{"formula": "vacant O site with 2 N occupying 2 adjacent O sites, near the amorphous HfO2/amorphous In3GaZn2O8 interface", "case": "0.1 Å deep in a-HfO2, measured from interface 1", "xc": "HSE06 hybrid DFT", "remark": "one site in one model; the glass itself may hold the carrier; the defect moves or rebonds away from this site; includes a wider rearrangement of the stack; this method missed its lab check", "transition level above valence band of amorphous In3GaZn2O8 (+3/0) [eV]": 1.76}
{"formula": "W_In with added H near the a-Al2O3/a-In3GaZn2O8 interface", "case": "0.3 Å deep in a-In3GaZn2O8, measured from interface 1", "xc": "TASK", "remark": "one site in one model; the glass itself may hold the carrier; the same calculation in HSE06 missed its lab check", "transition level above valence band of amorphous In3GaZn2O8 (+4/+2) [eV]": 1.38}